formula; functional; remark; electronic contribution to the reaction energy [eV]; reaction free energy at 200 °C with each gas at 1 bar [eV]; reaction free energy at 300 °C with each gas at 1 bar [eV]; reaction free energy at 400 °C with each gas at 1 bar [eV]
reaction Ru(CH2CHCHCH2)(CO)3(g) + 2 H2(g) → Ru(s) + 3/2 C2H4(g) + 3 CO(g) + CH4(g); RPBE//rev-vdW-DF2; this method missed its lab check, putting depositions too far uphill; 1.01; -0.85; -1.26; -1.65
reaction TiCpCl3(g) + 5/2 [AlI3]2(g) + 15/2 H2(g) → Al3Ti(s) + AlCp(g) + AlCl3(g) + 15 HI(g); RPBE//rev-vdW-DF2; this method missed its lab check, putting depositions too far uphill; 15.65; 10.76; 9.87; 9.00
reaction CoCp(CO)2(g) + 2 SiHCl3(g) + 1/2 H2(g) → CoSi(s) + SiCl4(g) + CpH(g) + 2 CO(g) + 2 HCl(g); RPBE//rev-vdW-DF2; this method missed its lab check, putting depositions too far uphill; 1.91; 0.25; -0.08; -0.41
Mo(C6H6)2(g) + 9 CH3OH(g) → Mo(s) + 9 CO(g) + 12 CH4(g); optB88-vdW//rev-vdW-DF2; this method missed its lab check, putting depositions too far uphill; -0.82; -9.50; -11.06; -12.59